Ti3S (Cmcm)
functional: the RPA on formation and cohesion (on r²SCAN's orbitals)
remark: from hcp Ti
RPA-calculated E_form: -0.85 eV per atom

delta-Ni2Si
functional: the RPA on formation and cohesion (on r²SCAN's orbitals)
RPA-calculated E_form: -0.439 eV per atom
cohesive energy in the random-phase approximation: 4.77 eV per atom
observed: formation enthalpy -140.7 kJ/mol, or -0.4861 eV/atom (298 K)

AsTeSe2 (P1)
functional: the RPA on formation and cohesion (on r²SCAN's orbitals)
remark: from grey As
RPA-calculated E_form: -0.03 eV per atom

In3Te2 (R-3m)
functional: the RPA on formation and cohesion (on r²SCAN's orbitals)
remark: from fcc In
RPA-calculated E_form: -0.30 eV per atom

xenotime-type ScAsO4
functional: the RPA on formation and cohesion (on r²SCAN's orbitals)
remark: from grey As
RPA-calculated E_form: -2.56 eV per atom

Ta2VRu (Fm-3m)
functional: the RPA on formation and cohesion (on r²SCAN's orbitals)
RPA-calculated E_form: -0.25 eV per atom

Al2SiTe (I-42d)
functional: the RPA on formation and cohesion (on r²SCAN's orbitals)
RPA-calculated E_form: -0.28 eV per atom
cohesive energy in the random-phase approximation: 3.56 eV per atom

Hf5Te4 (I4/m)
functional: the RPA on formation and cohesion (on r²SCAN's orbitals)
RPA-calculated E_form: -0.68 eV per atom
cohesive energy in the random-phase approximation: 5.19 eV per atom

Ce2Ru2In (Cmmm)
functional: the RPA on formation and cohesion (on r²SCAN's orbitals)
remark: from fcc In
RPA-calculated E_form: -0.402 eV per atom

FeCoGa (P-3m1)
functional: the RPA on formation and cohesion (on r²SCAN's orbitals)
remark: from ferromagnetic hcp Co
RPA-calculated E_form: -0.159 eV per atom

Sc5AlSe4 (I4/m)
functional: the RPA on formation and cohesion (on r²SCAN's orbitals)
RPA-calculated E_form: -1.45 eV per atom
cohesive energy in the random-phase approximation: 4.69 eV per atom

VFeCoSi (F-43m)
functional: the RPA on formation and cohesion (on r²SCAN's orbitals)
remark: from ferromagnetic hcp Co
RPA-calculated E_form: -0.336 eV per atom

LiLaAlGe2 (I-4m2)
functional: the RPA on formation and cohesion (on r²SCAN's orbitals)
RPA-calculated E_form: -0.61 eV per atom

Zr3S (Cmcm)
functional: the RPA on formation and cohesion (on r²SCAN's orbitals)
remark: from hcp Zr
RPA-calculated E_form: -0.89 eV per atom